## Sb in a dilute Cu–Sb alloy at 250 °C and −0.5 GPa
PBEsol barriers and modes in the five-frequency model results
remark: positive pressure is hydrostatic tension
log10 of the impurity diffusion coefficient in cm² s⁻¹: -18.83

## Sb in a dilute Ag–Sb alloy at 415 °C and −1.4 GPa
PBEsol barriers and modes in the five-frequency model results
remark: positive pressure is hydrostatic tension
log10 of the impurity diffusion coefficient in cm² s⁻¹: -14.24

## Si in Al at 155 °C and +0.7 GPa
PBEsol barriers and modes in the five-frequency model results
remark: positive pressure is hydrostatic tension
log10 of the impurity diffusion coefficient in cm² s⁻¹: -16.41

## In in a dilute Ag–In alloy at 340 °C and −0.5 GPa
PBEsol barriers and modes in the five-frequency model results
remark: positive pressure is hydrostatic tension
log10 of the impurity diffusion coefficient in cm² s⁻¹: -15.84